DFT results

Formula, Case, Method, Remark, Reactive adsorption energy from the gas (negative if exothermic) [eV]
"Hf(NMe2)4 adsorbed on GaN(10-10), with one F on each top Ga and one H on each top N", "coverage 1.01 per nm², reacted: HfC8H25N4 (with H from the surface, on F)", RPBE-D3//r²SCAN+rVV10, not checked against measurements; other products may be lower, -1.98
"GaMe3 adsorbed on bare Ge(111), with adatoms and rest atoms (2×2)", "coverage 0.60 per nm², reacted: split into GaC2H6 (on Ge) and CH3 (on Ge), 1 Ga-C bond opened", RPBE-D3//r²SCAN+rVV10, the same calculation in r2SCAN+rVV10 missed its lab check; other products may be lower, -1.38
acetic acid adsorbed on bare rutile GeO2(110), "coverage 0.93 per nm², reacted: split into C2H3O2 (on Ge) and H (on O), 1 O-H bond opened", HSE06-D3//r²SCAN+rVV10, depends on the slab's thickness; other products may be lower, -2.57
β-Si3N4(10-10) with 4.5 NH2 and 4.5 NH per nm² and atomic N adsorbed, "coverage 0.76 per nm², reacted: N2H2 (with NH2 from the surface, on Si)", ωB97M-V//r²SCAN+rVV10, not checked against measurements; other products may be lower, -2.43
HCOOH adsorbed on bare monoclinic HfO2(001), "coverage 0.95 per nm², reacted: split into CHO2 (on Hf) and H (on O), 1 O-H bond opened", RPBE-D3//r²SCAN+rVV10, "the surface is metastable, as it has a lower form; other products may be lower", -2.49
O3 on α-cristobalite SiO2(101) with 4.9 OCH3/nm², "coverage 0.61 per nm², reacted: split into CH2O (with CH2 from the surface, unbound) and O2 (unbound), 1 O-O bond opened", ωB97M-V//r²SCAN+rVV10, not checked against measurements; other products may be lower, -3.85
Si2H6* on rutile SnO2(110) fluorinated with 4.7 on-top and 4.7 bridging F per nm², "coverage 0.78 per nm², reacted: split into SiH2F (with F from the surface, on F) and SiH4 (unbound), 1 Si-H and 1 Si-Si bonds opened and 1 Si-H bond formed", RPBE-D3//r²SCAN+rVV10, "not checked against measurements; electrons probably enter the slab's conduction band, so it's sensitive to the cell and method; depends on the slab's thickness; other products may be lower", -2.45
dicobalt hexacarbonyl tert-butylacetylene adsorbed on bare Pt(111), "coverage 0.94 per nm², reacted: split into Co2C12H9O6 (on Pt) and H (on Pt), 2 Co-C and 1 C-H bonds opened", rev-vdW-DF2, the same calculation in r2SCAN+rVV10 missed its lab check; other products may be lower, -5.21
"ZrCl4 adsorbed on Si(111), with one F on each top Si atom", "coverage 0.87 per nm², reacted: split into ZrFCl3 (with F from the surface, on F) and Cl (on Si), 1 Zr-Cl bond opened", r²SCAN+rVV10, not checked against measurements; an idealized termination; other products may be lower, -0.50
F2* on rutile TiO2(110) fluorinated with 5.2 on-top and 5.2 bridging F per nm², "coverage 0.87 per nm², reacted: split into 2 × F (on Ti), 1 F-F bond opened", r²SCAN+rVV10, "not checked against measurements; depends on the slab's thickness; the surface is metastable, as it has a lower form; other products may be lower", -1.39
HBr on the P-dimer-terminated InP(100)-(2×2) surface with one H on each dimer, "coverage 0.72 per nm², reacted: split into Br (on In) and H (on P), 1 Br-H bond opened", ωB97M-V//r²SCAN+rVV10, not checked against measurements; other products may be lower, -1.25
O3 adsorbed on bare InAs(110), "coverage 0.64 per nm², reacted: split into O2 (on As and In) and O (on As and In), 1 O-O bond opened", ωB97M-V//r²SCAN+rVV10, the same calculation in r2SCAN+rVV10 missed its lab check; other products may be lower, -4.86